Calculated properties

orthorhombic ordered Hf<sub>0.6</sub>Zr<sub>0.4</sub>N (Immm), -2% biaxial strain in the (100) plane / r2SCAN meta-GGA / longest distance from N to its first shell of neighbours 2.302 Å / strain normal to the (100) plane 1.435 %
monoclinic ordered Y<sub>3</sub>Sc<sub>0.5</sub>Al<sub>0.5</sub>N<sub>4</sub> (C2/m), -0.5% biaxial strain in the (001) plane / DFT (PBEsol) / longest distance from N to its first shell of neighbours 2.418 Å / strain normal to the (001) plane 0.302 %
orthorhombic ordered Sc<sub>0.6</sub>Al<sub>0.4</sub>N (Immm), -0.5% biaxial strain in the (001) plane / DFT (PBEsol) / longest distance from N to its first shell of neighbours 2.243 Å / strain normal to the (001) plane 0.221 %
orthorhombic Ga<sub>5</sub>N<sub>2</sub>As<sub>3</sub> (Imm2) / r2SCAN meta-GGA / longest distance from N to its first shell of neighbours 2.137 Å